Within MS-PBEl, Ga3RuMg2 (R-3m) ((0001) biaxial strain, ε = -3%) is found to have a density of states within about 0.2 eV of the Fermi energy of 0.343 states/eV per atom, an elastic strain energy of 22.41 meV atom⁻¹ and a mean in-plane stress (negative in compression) of -7.691 GPa.
Within HSE06, AlB3N4 (P-4m2) is found to have a calculated bandgap energy of 4.77 eV.
ordered Cd0.5Zn0.5S0.75Se0.25 (R3m) was studied in PET-OMAD-S (machine-learned potential) (remark: without LO-TO splitting), where its highest Γ-point phonon frequency equals 324 cm-1.
Within PBEsol, ordered ScTe0.5S0.5 (R3m) (remark: doubtful: the average over energy may be far from the value at the Fermi level itself, and can even change the other way) is found to have a density of states within about 0.2 eV of the Fermi energy of 0.215 states/eV per atom.
BeAg2PbTe3Se (P1) was studied in PET-OMAD-S (machine-learned potential), where its B_0 equals 45 GPa.
ScBaLiP2 (I-4m2) was studied in LDA, where its mean atomic volume equals 22.1 Å³/atom.
Within r2SCAN, Sr2Ca (R-3m) is found to have a mean atomic volume of 52.1 Å³/atom.
GaMo3C2 (P63/mmc) was studied in vdW-DF-cx (remark: doubtful: it includes the strain energy of another functional's geometry), where its formation energy per atom equals -0.11 eV per atom.
Within PBEsol, Ni2TaSi2 (I4/mmm) is found to have an elastic modulus C33 of 336.1 GPa, an elastic modulus C44 of 90.55 GPa, a ν (Hill average) of 0.330, a polycrystalline longitudinal elastic wave velocity v_l of 5.938 km s⁻¹, a speed of sound (shear waves, polycrystal) of 2.994 km s⁻¹ and a Debye temperature (elastic) of 429.7 K.
Within MEAM (force field), L12 Pd3Fe (at a pressure of 5 GPa) is found to have a mean atomic volume of 13.9 Å³/atom.
Within PBEsol, NaBZrO4 (I-4) is found to have a lowest optical-branch frequency at the BZ center (negative for an imaginary mode) of 113.5 cm-1.
Al3Mo4 (I4/mmm) was studied in PBEsol, where its lowest optical-branch frequency at the BZ center (negative for an imaginary mode) equals 109.9 cm-1, its phonon resistivity ρ_ph perpendicular to c at T = 300 K equals 45.69 uOhm cm, its 300 K lattice-scattering resistivity along c equals 123.9 uOhm cm, its λ equals 0.776 and its electron mean free path λ (300 K) equals 3.751 nm.